Computed values

| Compound | Symmetry | System | Method | Result | observed |
|---|---|---|---|---|---|
| MoReS3Se | Pmm2 | +0.8% uniaxial strain along [010] | rev-vdW-DF2 | lattice constant a 3.157 Å; lattice constant b 12.60 Å; lattice constant c 5.528 Å; density 6.907 g/cm³; mean distance to the nearest neighbour 2.423 Å; shortest distance from Mo to its first shell of neighbours 2.397 Å | - |
| LiCuS | F-43m | - | GW (G0W0@PBE) | calculated band gap 1.48 eV | LiCuS (phase not stated): optical gap = 2.5 eV (forbidden direct transition assumed, sputtered film, optical transmission and reflection) |